Computed values

HSE06 on r2SCAN geometries run on amorphous InGaZnO4, O atom (bonded to 2 In and 1 Ga; 3.69 Å from the defect) at an O vacancy holding one H (charge +1; as H on metal; the missing O was bonded to 3 In and 1 Ga; nearest metals In at 1.9 Å, In at 2.1 Å, Ga at 2.4 Å, In at 2.4 Å and Ga at 3.3 Å) (remark: such values missed their lab check; a learned potential made the glass; includes a lasting rearrangement of the glass) finished: ¹⁷O C_Q = 4.65 MHz
r²SCAN run on amorphous In-Ga-Zn oxide (In:Ga:Zn = 1:1:2), O atom (of a hydroxyl; neighbours Zn at 2.14 Å (which has 5 O), In at 2.18 Å (6 O), In at 2.37 Å (6 O); H at 0.967 Å; 0.97 Å from the defect) at interstitial H (charge +1; as a hydroxyl; nearest metals Zn at 2.5 Å, Zn at 2.6 Å, In at 2.7 Å, In at 2.8 Å and Ga at 2.9 Å) (remark: such values missed their lab check; a learned potential made the glass; includes a lasting rearrangement of the glass) finished: ¹⁷O C_Q = -6.73 MHz, quadrupole asymmetry parameter η = 0.43
HSE06 on r2SCAN geometries run on amorphous In-Ga-Zn oxide (In:Ga:Zn = 2:1:1), O atom (bonded to 1 In, 1 Ga and 2 Zn; 2.91 Å from the defect) at interstitial H (charge +1; as a hydroxyl; nearest metals Zn at 2.2 Å, Ga at 2.4 Å, Zn at 2.4 Å, In at 2.6 Å and In at 2.8 Å) (remark: such values missed their lab check; a learned potential made the glass; the sign means little, as η is near 1) finished: ¹⁷O C_Q = 2.85 MHz
HSE06 on r2SCAN geometries run on amorphous In-Zn oxide (In:Zn = 1:3), O atom (bonded to 1 In and 3 Zn; 3.19 Å from the defect) at an O vacancy holding one H (charge +1; as H on metal; the missing O was bonded to 2 In and 2 Zn; nearest metals In at 2.1 Å, Zn at 2.2 Å, In at 2.5 Å, Zn at 2.7 Å and Zn at 2.7 Å) (remark: such values missed their lab check; a learned potential made the glass) finished: ¹⁷O C_Q = -1.25 MHz
HSE06 on r2SCAN geometries run on a-In–Ga–Zn–O with cation ratio In:Ga:Zn = 2:1:3, O atom (bonded to 1 In, 1 Ga and 2 Zn; 3.76 Å from the defect) at an O vacancy holding two H (charge +2; as one H on metal and a hydroxyl; the missing O was bonded to 1 In and 3 Zn; nearest metals Zn at 1.7 Å, Zn at 2.2 Å, Zn at 2.2 Å, In at 2.5 Å and Zn at 3.0 Å) (remark: such values missed their lab check; a learned potential made the glass) finished: ¹⁷O C_Q = 1.87 MHz
r2SCAN with semicore states run on a-In–Ga–Zn–O with cation ratio In:Ga:Zn = 3:1:1, O atom (bonded to 3 In and 1 Ga at 1.91 to 2.62 Å), pristine, quenched model 1 (remark: such values missed their lab check; a learned potential made the glass) finished: ¹⁷O C_Q = 3.85 MHz
LAK on r2SCAN geometries run on a-In–Ga–Zn–O with cation ratio In:Ga:Zn = 1:3:6, O atom (bonded to 1 In and 3 Zn; 2.90 Å from the defect) at an O vacancy (charge +2; the missing O was bonded to 1 In and 2 Zn; nearest metals In at 2.3 Å, Zn at 2.6 Å, Zn at 2.9 Å, Zn at 2.9 Å and Zn at 3.1 Å) (remark: such values missed their lab check; a learned potential made the glass) finished: ¹⁷O C_Q = -1.35 MHz
HSE06 on r2SCAN geometries run on amorphous In-Ga-Zn oxide (In:Ga:Zn = 4:2:3), O atom (bonded to 1 In and 2 Zn; 3.69 Å from the defect) at interstitial H (charge -1; as a hydroxyl; nearest metals Zn at 2.6 Å, In at 2.6 Å, In at 2.7 Å, Ga at 2.8 Å and Ga at 3.1 Å) (remark: such values missed their lab check; a learned potential made the glass; it may ionize in a larger cell; metals trap two of the electrons, and in HSE06 such forms are almost never as stable as charge +1) finished: ¹⁷O C_Q = 5.78 MHz